DFT results

r²SCAN+U+rVV10 predicts that NaMnTiBr6 [P312] has a theoretical density of 4.01 g/cm³ and a signed distance to the hull of all other phases (positive above) of 16 meV atom⁻¹. DD-r²SCANH with spin-orbit coupling predicts that cubic double perovskite Ba2LuBiO6 has a calculated band gap Eg of 4.27 eV. r2SCAN gives LiCu2Ga [Fm-3m] a cell volume per atom of 12.3 Å³/atom. PBE predicts that La5Pt2Pb [I4/mcm] has a theoretical density of 8.82 g/cm³, a signed distance to the hull of all other phases (positive above) of 5 meV atom⁻¹, an E_coh per atom of 5.20 eV/atom and a density of states at the Fermi level of 1.00 per eV per atom. r2SCAN gives LiNiO2 (lithium nickel dioxide) [P21/c] a highest magnetic moment on any atom of 0.86 μB, a net magnetization of 0.00 T and an energetic preference for ferromagnetism over the lowest-lying alternative ordering of 0.0 meV per magnetic atom. PBE gives Sm2Rh17 [R-3m] a shear modulus μ of 75 GPa and an elastic modulus of 200 GPa. HSE06 gives SrSO4 (strontium sulphate) [I41/amd] an enthalpy of formation of -2.29 eV/atom. In experiments on SrSO4 (celestite, Pnma), the formation enthalpy is -346.6 kcal/mol, or -2.505 eV/atom (298 K). r²SCAN+U linear response gives Al2V3Mo7O18 [P1] (transition: Curie) a Curie-Weiss temperature from linear response of -1054 K and a linear-response magnon bandwidth W of 280 meV.